Computed values

PBE0-D3(BJ) on r2SCAN+rVV10 geometries predicts that the reaction Sn-O + H2O → Sn-OH + H-O of one molecule with one Sn-O bond in glassy ZnSnO3 (2.29 Å bond (low-product choice), Sn attacked with 6 O neighbours, leaving O with 2 Zn and 2 Sn neighbours at 97°, 102° and 133° to the bond) (remark: not checked against measurements; a learned potential made the glass; the search is unsure in glasses with a metal) has an energy of the pre-reaction complex relative to the gas-phase molecule and the bare glass of -0.36 eV.
r2SCAN on r2SCAN+rVV10 geometries predicts that the reaction Si-O + H2 → Si-H + H-O of one molecule with one Si-O bond in SiOₓ (amorphous, x = 1.75, cell formula Si40O70) (for one 1.65 Å bond between the attacked Si (bound to 3 O, 1 Si) and the leaving O (bound to 2 Si, bond angle 135°), selected for a low-energy transition state) (remark: not checked against measurements; the glass is a bond-switching model) has an energy of the pre-reaction complex relative to the gas-phase molecule and the bare glass of -0.03 eV.
rev-vdW-DF2 on r2SCAN+rVV10 geometries gives the reaction P-O + H2S → P-SH + H-O of one molecule with one P-O bond in P2O5-SiO2 glass with an atomic ratio Si:P of 8:1 (model composition Si32P4O74) (one typical scissile bond of 1.55 Å, first coordination shell of the attacked P: 4 O, of the leaving O: 1 P and 1 Si subtending 152°) (remark: not checked against measurements; the glass is a bond-switching model) an energy of the pre-reaction complex relative to the gas-phase molecule and the bare glass of 0.12 eV.
r2SCAN on r2SCAN+rVV10 geometries predicts that the reaction Nb-O + HF → Nb-F + H-O of one molecule with one Nb-O bond in glassy Nb2O5 (single typical site: bond length 1.9 Å, Nb under attack with 6 O neighbors, departing O with 3 Nb neighbors and angles to the bond of 106° and 131°) (remark: not checked against measurements; a learned potential made the glass; other bonds change too; the search is unsure in glasses with a metal) has an energy of the pre-reaction complex relative to the gas-phase molecule and the bare glass of -0.30 eV.
r2SCAN on r2SCAN+rVV10 geometries gives the reaction Si-C + HBr → Si-Br + H-C of one molecule with one Si-C bond in amorphous SiOCN (hydrogen content 11 at.%, cell composition Si40O40N18C10H14) (at a typical Si–C linkage of 1.84 Å, target Si bonded to 1 O and 3 C, leaving C to 2 H and 2 Si, with Si–C–X angles of 105°, 109° and 114°) (remark: not checked against measurements; the glass is a bond-switching model) an energy of the pre-reaction complex relative to the gas-phase molecule and the bare glass of -0.28 eV.
r2SCAN+rVV10 gives the reaction S-S + H2 → S-H + H-S of one molecule with one S-S bond in glassy GeS2 (at one 2.06 Å bond picked for a low transition state, for a low product and as typical, with the attacked S bonded to 1 S and 1 Ge, and the leaving S to 1 S and 1 Ge at an angle of 101° to the bond) (remark: not checked against measurements; a learned potential made the glass) an energy of the pre-reaction complex relative to the gas-phase molecule and the bare glass of -0.11 eV.
PBE0-D3(BJ) on r2SCAN+rVV10 geometries gives the reaction Si-C + CH3OH → Si-OCH3 + H-C of one molecule with one Si-C bond in amorphous SiOC (9 at.% C, no H, modeled as Si42C10O64) (r(Si–C) = 1.97 Å, one bond chosen for a low product energy, attacked SiO_3C_1, leaving CSi_4, angles to the bond 100°, 110°, 111°) (remark: not checked against measurements; the glass is a bond-switching model; other bonds change too) an energy of the pre-reaction complex relative to the gas-phase molecule and the bare glass of -0.56 eV.
PBE0-D3(BJ) on r2SCAN+rVV10 geometries predicts that the reaction Si-O + NH3 → Si-NH2 + H-O of one molecule with one Si-O bond in densified non-crystalline SiO2 (one site chosen for a low-lying TS, d(Si–O) = 1.64 Å, ∠Si–O–Si = 122°, 4 O on the attacked Si, 2 Si on the leaving O) (remark: not checked against measurements; the glass is a bond-switching model) has an energy of the pre-reaction complex relative to the gas-phase molecule and the bare glass of -0.36 eV.
rev-vdW-DF2 on r2SCAN+rVV10 geometries gives the reaction Si-Si + CH3OH → Si-OCH3 + H-Si of one molecule with one Si-Si bond in hydrogenated a-Si containing 10 atomic percent hydrogen (represented by H12Si108) (one typical bond, r = 2.36 Å, CN = 4 for the attacked Si and 4 for the leaving Si, all neighbors Si, leaving-atom angles to the bond 88°/102°/111°) (remark: not checked against measurements; a learned potential made the glass; some cells of the glass have a lower form) an energy of the pre-reaction complex relative to the gas-phase molecule and the bare glass of 0.01 eV.
r2SCAN on r2SCAN+rVV10 geometries predicts that the reaction Si-O + HF → Si-F + H-O of one molecule with one Si-O bond in amorphous Na2Si2O5 (at one 1.57 Å bond picked for a low transition state, with the attacked Si bonded to 4 O, and the leaving O to 1 Si and 3 Na at angles of 94°, 99° and 127° to the bond) (remark: not checked against measurements; a learned potential made the glass; other bonds change too; the search is unsure in glasses with a metal) has an energy of the pre-reaction complex relative to the gas-phase molecule and the bare glass of -0.69 eV.
r2SCAN+rVV10 gives the reaction Ge-Se + HCl → Ge-Cl + H-Se of one molecule with one Ge-Se bond in amorphous GeSe2 (at one 2.38 Å bond picked as typical, with the attacked Ge bonded to 4 Se, and the leaving Se to 2 Ge at an angle of 80° to the bond) (remark: not checked against measurements; a learned potential made the glass) an energy of the pre-reaction complex relative to the gas-phase molecule and the bare glass of -0.42 eV.
r2SCAN+rVV10 predicts that the reaction B-N + HCl → B-Cl + H-N of one molecule with one B-N bond in threefold-coordinated (sp²) amorphous BN (attack on the B of an BN3 unit at one 1.45 Å bond chosen for a low saddle point, leaving N shared by 3 B at 112° and 115° to that bond) (remark: not checked against measurements; the glass is a bond-switching model) has an energy of the pre-reaction complex relative to the gas-phase molecule and the bare glass of -0.49 eV.
rev-vdW-DF2 on r2SCAN+rVV10 geometries gives the reaction Si-O + CH3OH → Si-OCH3 + H-O of one molecule with one Si-O bond in amorphous porous organosilicate (SiCOH) with a 2:3 molar ratio of methyl groups to silicon (Si27C18O45H54 structural model) (r(Si–O) = 1.63 Å, θ(Si–O–Si) = 138°, one bond selected for low E_product, attacked Si CN = 3 (O) + 1 (C), leaving O CN = 2 (Si)) (remark: not checked against measurements; the glass is a bond-switching model) an energy of the pre-reaction complex relative to the gas-phase molecule and the bare glass of -0.38 eV.
rev-vdW-DF2 on r2SCAN+rVV10 geometries gives the reaction Si-H + H2S → Si-SH + H2 of one molecule with one Si-H bond in amorphous SiC:H dielectric whose H atomic fraction is 42% (represented by Si40C44H60) (one representative bond, length 1.51 Å, reacting Si center with 1 H and 3 C neighbors, departing H with 1 Si) (remark: not checked against measurements; the glass is a bond-switching model) an energy of the pre-reaction complex relative to the gas-phase molecule and the bare glass of 0.16 eV.
r2SCAN on r2SCAN+rVV10 geometries gives the reaction Ge-Ge + H2O → Ge-OH + H-Ge of one molecule with one Ge-Ge bond in glassy GeSe (for cleavage of one 2.65 Å bond chosen for its low TS energy, with attack on Ge bound to 2 Se and 2 Ge, the leaving-group Ge joined to 2 Se and 2 Ge at 99°, 108° and 140° to the cleaved bond) (remark: not checked against measurements; a learned potential made the glass) an energy of the pre-reaction complex relative to the gas-phase molecule and the bare glass of 0.25 eV.
r2SCAN+rVV10 predicts that the reaction Si-O + H2 → Si-H + H-O of one molecule with one Si-O bond in glassy Hf2Si2O5N2 (at one 1.59 Å bond picked as typical, with the attacked Si bonded to 2 O and 2 N, and the leaving O to 1 Si and 1 Hf at an angle of 171° to the bond) (remark: not checked against measurements; a learned potential made the glass; the search is unsure in glasses with a metal) has an energy of the pre-reaction complex relative to the gas-phase molecule and the bare glass of -0.29 eV.
PBE0-D3(BJ) on r2SCAN+rVV10 geometries gives the reaction As-Se + NH3 → As-NH2 + H-Se of one molecule with one As-Se bond in glassy As2Se3 (site selected as typical, As–Se distance 2.41 Å, first shell of 3 Se for the attacked As and 2 As for the leaving Se, As–Se–As = 94°) (remark: not checked against measurements; a learned potential made the glass; other bonds change too) an energy of the pre-reaction complex relative to the gas-phase molecule and the bare glass of -0.50 eV.
rev-vdW-DF2 on r2SCAN+rVV10 geometries predicts that the reaction W-O + H2 → W-H + H-O of one molecule with one W-O bond in glassy WO3 (site selected as typical, W–O distance 2.02 Å, first shell of 5 O for the attacked W and 2 W for the leaving O, W–O–W = 170°) (remark: not checked against measurements; a learned potential made the glass; its cells are open ones, with large voids; the search is unsure in glasses with a metal) has an energy of the pre-reaction complex relative to the gas-phase molecule and the bare glass of -0.11 eV.
rev-vdW-DF2 on r2SCAN+rVV10 geometries gives the reaction Ga-O + NH3 → Ga-NH2 + H-O of one molecule with one Ga-O bond in glassy InGaZnO4 (at one 1.91 Å bond of the attacked GaO5 unit, selected for low transition-state energy, the leaving O bound to 2 Ga and 1 In at 104° and 105° from the bond) (remark: not checked against measurements; a learned potential made the glass; other bonds change too; the search is unsure in glasses with a metal) an energy of the pre-reaction complex relative to the gas-phase molecule and the bare glass of -0.61 eV.
rev-vdW-DF2 on r2SCAN+rVV10 geometries gives the reaction Si-O + CH3OH → Si-OCH3 + H-O of one molecule with one Si-O bond in glassy La2Si2O7 (at one 1.63 Å bond picked for a low transition state and for a low product, with the attacked Si bonded to 4 O, and the leaving O to 1 Si and 2 La at angles of 100° and 130° to the bond) (remark: not checked against measurements; a learned potential made the glass; other bonds change too; the search is unsure in glasses with a metal; includes a lasting rearrangement of the glass) an energy of the pre-reaction complex relative to the gas-phase molecule and the bare glass of -0.11 eV.
r2SCAN+rVV10 gives the reaction Si-CH3 + H2S → Si-SH + CH4 of one molecule with one Si-CH3 bond in OSG (SiCOH) with one methyl group per Si atom (modeled as Si22C22O33H66) (typical bond of 1.84 Å, Si under attack with bonds to O at 1.63, 1.63, 1.63 Å and to C at 1.84 Å, leaving C bonded to 3 H and 1 Si, making 111°, 111° and 111° with the bond) (remark: not checked against measurements; the glass is a bond-switching model) an energy of the pre-reaction complex relative to the gas-phase molecule and the bare glass of -0.06 eV.
PBE0-D3(BJ) on r2SCAN+rVV10 geometries predicts that the reaction Si-O + CH3OH → Si-OCH3 + H-O of one molecule with one Si-O bond in glassy Si2N2O (at one 1.63 Å bond selected for low transition-state and product energies, attacked Si coordinated by 3 O and 1 N, leaving O by 2 Si, Si–O–Si angle 120°) (remark: not checked against measurements; a learned potential made the glass) has an energy of the pre-reaction complex relative to the gas-phase molecule and the bare glass of -0.65 eV.